First-principles data

crystal & symmetry & method & result & measured \\
\hline
CsNaVF₆ & P4/nmm & the learned potential PET-OMATPES, at its own relaxed structure and not DFT's & volume in a learned potential, at its own relaxed structure 17.75 Å³ per atom; formation energy in a learned potential, at its own relaxed structures -3.150 eV per atom; energy above rivals in a learned potential, at its own relaxed structures 33 meV per atom & - \\
HfTiN₂Cl₂ & Pmm2 & HSE06 hybrid DFT & computed band gap 2.02 eV & - \\
LaGe₂SbSe₆ & R3 & rev-vdW-DF2 & formation energy -0.64 eV/atom & - \\
Tl₃BaCl₅ & P2₁2₁2₁ & r2SCAN+rVV10 & computed band gap 3.96 eV & - \\
InIrF₆ & Fm3̄m & r2SCAN meta-GGA & computed band gap 1.27 eV & - \\
LuFe4Ge2 & Pnnm & r2SCAN meta-GGA & density 8.82 g/cm³; energy above competing phases 22 meV/atom; cohesive energy 4.67 eV/atom; states at Fermi level 0.45 per eV per atom & - \\
MgCoWCl₇ & P2/c & r2SCAN+U+rVV10 & formation energy -1.36 eV/atom & - \\
rhodochrosite (MnCO₃) & R3̄c & r2SCAN+U & density 3.69 g/cm³; energy above competing phases -165 meV/atom & density = 3.7 g/cm³ (rhodochrosite, at STP) \\
BaRhZn₂ & R3̄m & r2SCAN meta-GGA & density 6.98 g/cm³; energy above competing phases 62 meV/atom; cohesive energy 2.94 eV/atom; states at Fermi level 0.42 per eV per atom & - \\
RbGdO₂ & R3̄m & HSE06 hybrid DFT & computed band gap 4.95 eV & - \\
Hg5SCl4 & P-1 & r2SCAN+rVV10 & density 7.41 g/cm³; energy above competing phases 16 meV/atom; cohesive energy 1.83 eV/atom & - \\
RbCuBr3 & Pbcn & r2SCAN+rVV10 & density 4.47 g/cm³; energy above competing phases 12 meV/atom; cohesive energy 2.94 eV/atom & - \\